formula	symmetry	system	functional	remark	result
Mg<sub>2</sub>SSe	P-4m2, no. 115	-1% biaxial strain in the (001) plane	HSE06	-	calculated minimum direct band gap 3.834 eV
TiWRu2	P4/mmm	-3% biaxial strain in the (001) plane	PET-OMAD-S (machine-learned potential)	-	total energy per atom referenced to zero strain 27.07 meV per atom; average in-plane stress (tensile positive) -10.10 GPa
PdIn<sub>3</sub>	Immm, no. 71	-	MACE-MPA-0 (machine-learned potential)	-	softest optical mode frequency at q = 0 (negative if unstable) 46.81 cm⁻¹
KFeSe<sub>2</sub>	C2/c, no. 15	+1.5% biaxial strain in the (001) plane	PBE	not the ground state	calculated E<sub>gap</sub> 0.00 eV
ScTeCl	-	free-standing 2D crystal, on the lattice of GaTeCl	rSCAN	-	calculated E<sub>gap</sub> 2.24 eV
Na<sub>3</sub>Bi<sub>2</sub>PS<sub>6</sub>	P-3m1, no. 164	-	PBE	-	formation energy from the elements -0.60 eV atom⁻¹
Sc<sub>2</sub>InGaO<sub>6</sub>	P-6m2, no. 187	at 6 GPa	SevenNet-l3i5 (machine-learned potential)	-	average volume per atom 12.0 Å3/atom
Co<sub>3</sub>NiSi<sub>8</sub>	C2/m, no. 12	+0.8% biaxial strain in the (100) plane	GFN1-xTB (tight binding)	-	average volume per atom 14.0 Å3/atom